Simulation summary

CoNiSi₂ in Pmn2₁, no. 31 / optB88-vdW / electronic DOS in a window of about ±0.2 eV centered on the Fermi energy: 0.348 states/eV per atom
MoSiC₂ in P4̄m2, no. 115 / WC / electronic DOS in a window of about ±0.2 eV centered on the Fermi energy: 0.691 states/eV per atom / average Fermi velocity: 3.820 10⁵ m/s
CaZn₂Cu₃ in Cmmm, no. 65, uniaxial strain ∥ [100]: -1.5% / revPBE (remark: doubtful: the k-mesh, or the interpolation on it, may be too coarse) / electronic DOS in a window of about ±0.2 eV centered on the Fermi energy: 0.465 states/eV per atom
Hf₂TiVN₄ in P4mm, no. 99, P = 2 GPa / AM05 / electronic DOS in a window of about ±0.2 eV centered on the Fermi energy: 0.497 states/eV per atom